| compound | space group | case | functional | remark | isotropic ¹⁷⁷Hf hyperfine coupling a [MHz] | axial ¹⁷⁷Hf hyperfine coupling b (A∥ = a + 2b) [MHz] |
|---|---|---|---|---|---|---|
| HfZrO4 | Pc | La on Zr's site next to Si on Hf's site, polar orthorhombic phase, Hf and Zr in alternate (001) planes, charge 0, spin 1/2, about C1 symmetry, nucleus: Hf with 7 O at 2.09 to 2.32 Å, 3.44 Å from the atom with the most spin | PBEsol on HSE06 geometries | a lower, rearranged state exists; the isotropic part lacks core polarization | -11.2 | 0.33 |
| hafnium(IV) oxide | Pca21, orthorhombic | Al-vacancy pair (Al_Hf–Va_O), charge +2, spin 1/2, on the O site with 4 Hf at a mean 2.18 Å, about C1 symmetry, nucleus: Hf with 7 O at 2.01 to 2.32 Å, 2.32 Å from the atom with the most spin | PBEsol on HSE06 geometries | the electron may be partly the host's own; the isotropic part lacks core polarization | -5.12 | 0.42 |
| zircon-type hafnium(IV) silicate | - | Sc incorporated on the Hf sublattice, charge 0, spin 1/2, about C1 symmetry, nucleus: Hf with 8 O at 2.07 to 2.30 Å, 2.16 Å from the atom with the most spin | HSE06 | a lower, rearranged state exists; the isotropic part lacks core polarization | -17.4 | -0.65 |
| hexagonal lanthanum sesquioxide | P-3m1, trigonal | Hf-vacancy pair (Hf_La–Va_O), charge -3, spin 1, on the O site with 4 La at a mean 2.39 Å, about Cs symmetry, nucleus: Hf with 3 O at 2.04 Å, part of the defect, 3.44 Å from the atom with the most spin | r2SCAN on HSE06 geometries | hardly checked against measurements for such a metal; the ground state is unsure; the isotropic part lacks core polarization | -82.4 | -3.22 |
| monoclinic zirconium(IV) oxide | - | Hf-O pair (Hf_Zr–O_i), charge +1, spin 1/2, about C1 symmetry, nucleus: Hf with 8 O at 2.04 to 2.81 Å, part of the defect, 2.81 Å from the atom with the most spin | PBEsol on HSE06 geometries | this charge is never the stable one; the isotropic part lacks core polarization | 6.62 | 2.64 |